Computed values

Calculations on a C atom (bonded to 3 H and C; C-C 1.53 Å) of intact adsorbed AlEt3 on Ir(111) (clean surface) (at a coverage of 0.98/nm²) with PBEsol ΔSCF on r2SCAN+rVV10 geometries (remark: not checked against measurements; partly dissociated, with a bond stretched by over 18%) yield a core-level C 1s binding-energy shift (relative to C bonded to 3 H and C in gaseous AlEt3, after adding the adsorbate-free surface's work function) of -0.67 eV. With harmonic transition-state theory on RPBE//rev-vdW-DF2, we obtain for the dissociation of adsorbed SiF3I into adsorbed SiF3 and I on Si/Ti-terminated C54 TiSi2(131) (a < b < c setting) a log10(k_f/s⁻¹) at 200 °C of 11.0, a log10(k_f/s⁻¹) at 300 °C of 11.3, a log10(k_f/s⁻¹) at 400 °C of 11.6, a 300 °C reverse rate constant per site at unit coverages, log10(k/s⁻¹) of -3.5 and a log10 of the reaction probability per incident gas molecule at 300 °C of -5.2. With r2SCAN+rVV10//rev-vdW-DF2, we obtain for NH2(ads) on Rh(111) (remark: the same calculation in rev-vdW-DF2 missed its lab check; the slab's lower magnetic state isn't used) a formation energy (reference species: NH3(g), H2(g)) of -0.57 eV. Calculations on the reaction [CHO2]* + HfCp(NMe2)3 → NMe2* + [CHO2]Hf(C5H5)(NMe2)2* (HfCp(NMe2)3 = (cyclopentadienyl)tris(dimethylamido)hafnium) at a full inhibitor layer of HCOOH (bound by HCOOH → CHO2* + ½ H2; 6.7 per nm²) on bare Cu(111) slab (1.48 nm² supercell) with rev-vdW-DF2//r2SCAN+rVV10 (remark: not checked against measurements; a surface atom is drawn up, over an unknown barrier) yield a reaction energy to the adsorbed products, relative to the separated reactants of 0.01 eV. Calculations on SiClI3* → SiClI2* + I* on Si-terminated TiSi(210) (b < c < a) with rev-vdW-DF2 (remark: this method missed its lab check; an adsorbate has partly split; it probably has a faster way to split) yield a forward activation barrier from the adsorbed reactant of 0.13 eV. With r2SCAN+rVV10, we obtain for P42/nmc tetragonal HfO2, Al on 6.25% of cation sites, compensating O vacancies on 1.56% of O sites (-3% biaxial strain relative to the polar phase's (111) plane, lowest-energy orientation for this phase, one Hf30Al2O63 SQS cell) (remark: not checked against measurements; the tetragonal cell is distorted, and is tetragonal only on average) a short lattice constant of the pseudocubic cell of 5.038 Å, an intermediate axis length of the pseudocubic unit cell of 5.081 Å and a longest pseudocubic lattice parameter of 5.197 Å. Calculations on t-phase ZrO2 (space group P42/nmc) with 6.25 cation% Y and 6.25 cation% Nb (0% biaxial strain relative to the polar phase's (001) plane, lowest-energy orientation for this phase, one Zr28Y2Nb2O64 SQS cell) with HSE06 on r2SCAN+rVV10 geometries (remark: not checked against measurements) yield a top of the occupied states relative to that of the polar orthorhombic Pca2_1 film, anion-aligned of -0.16 eV and a conduction band edge relative to that of the polar Pca21 film, with levels aligned at the anions of 0.03 eV. Calculations on interstitial O in InGaZnO4 (P2/m) (Ga and Zn ordered in rows, charge -1, spin 1/2, about Cs symmetry, nucleus: Ga with 5 O at 1.90 to 1.94 Å, 1.92 Å from the atom with the most spin) with DD-PBE0 on HSE06 geometries (remark: this charge is never the stable one; the state is in doubt) yield a ⁶⁹Ga quadrupole coupling constant of 15.9 MHz and a net spin within the atom's Voronoi cell of -0.003 electrons. With LAK on r2SCAN geometries, we obtain for a Ga atom (bonded to 4 O; 3.96 Å from the defect) at an O vacancy (charge +2; the missing O was bonded to 3 Ga; nearest metals Ga at 1.9 Å, Ga at 2.0 Å, Ga at 2.1 Å, Ga at 2.7 Å and Ga at 2.9 Å) in non-crystalline Ga2O3 (remark: such values missed their lab check; a learned potential made the glass) a quadrupole interaction constant C_Q of the ⁷¹Ga nucleus of -20.1 MHz. Calculations on a Hf atom (in C12H15HfO; bonded to O and 10 C, and to O of the surface) of the adsorbed product of the step O-Hf(MeCp)2(OMe)* + H2O + H2O → O-Hf(MeCp)2(OH)* + MeOH + H2O (earlier: Hf(MeCp)2Me(OMe) binds at O-H and loses Me as CH4) on silanol-terminated SiO2 (α-cristobalite, (101) face) with 4.9 single ≡Si–OH sites per nm² (at a coverage of 0.61/nm²) with r2SCAN on r2SCAN+rVV10 geometries (remark: the product may have lower forms) yield a ground-state q_Bader(Hf) of 2.33 e, a final-state Bader charge of Hf, including the core-hole charge of 2.28 e and a screening electrons gained by the adsorbate with the core hole (Bader count, which overstates charge transfer) of 0.19. With RPBE//rev-vdW-DF2, we obtain for AlCl3 adsorbed on Mo(321) (remark: the same calculation in rev-vdW-DF2 missed its lab check on binding energies; some starts fell apart, so it may be short-lived) a harmonic free energy of adsorption at 10 Pa and 200 °C of -0.95 eV, a harmonic free energy of adsorption at 10 Pa and 300 °C of -0.70 eV and a harmonic free energy of adsorption at 10 Pa and 400 °C of -0.45 eV. With HSE06+rVV10 on r2SCAN+rVV10 geometries, we obtain for one Co atom on free-standing monolayer GaSe with one Se vacancy in the upper face (remark: not checked against measurements; leaving the opening costs more) an energy barrier for passing through the monolayer from its lowest-energy site of 2.55 eV.